Q: What does SCAN+rVV10 give for neutral C_{i} in Mg3RhAg (Cmcm, no. 63) (30-atom cell, μi = μi(pure element)) (remark: doubtful: it includes the strain energy of another functional's geometry)?
A: The formation energy is 1.52 eV.

Task: estimate the optB88-vdW result for Rh substituting for Cu (site 1 of 2) in kesterite Cu2ZnGeS4 (I-4) (1 in 10).
Answer: net spin moment of the cell 2 μB and largest spin moment on one atom 1.188 μB

Q: What does DFT (r2SCAN) give for MgWSe4 (P2/c)?
A: The formation energy is -0.54 eV per atom.

Task: estimate the r²SCAN+rVV10 result for neutral V_{Re} in cubic double perovskite Ba2ZnReO6 (40-atom cell, μi = μi(pure element)).
Answer: formation energy 9.02 eV